Calculated properties

| Crystal | Theory | Remark | 0 K thermochemical limit for the reaction [eV] |
|---|---|---|---|
| gas-phase ion-pair formation e⁻ + SiI(NMe2) → Si(NMe2)⁺ + I⁻ + e⁻ | ωB97M-V//ωB97X-D3(BJ) | not checked against measurements | 6.32 |